| crystal | space group | functional | modulus of rigidity [GPa] | Young's modulus E [GPa] |
|---|---|---|---|---|
| orthorhombic Au1 Rb1 S1 Se1 | #26 | r²SCAN+rVV10 | 15 | 38 |